Q: What does DFT (r2SCAN) give for a Si dangling bond (backed by three Si, a centre of the Pb family) with added H near the interface of Si(110)/SiO2/HfO2 system (0.6 Å deep in Si, interface 4, bottom Si(110)/SiO2 interface) (remark: one site in one model; this method missed its lab check)?
A: The Si-H bond length, charge state 0 is 1.495 Å, the harmonic Si-H stretching-mode wavenumber (q = 0) is 2146 cm⁻¹, the anharmonic silicon-hydrogen stretching wavenumber, charge 0 is 2075 cm⁻¹, the harmonic Si–²H stretching frequency, charge state 0 is 1544 cm⁻¹ and the anharmonic Si-deuterium stretching vibrational frequency in the 0 charge state is 1507 cm⁻¹.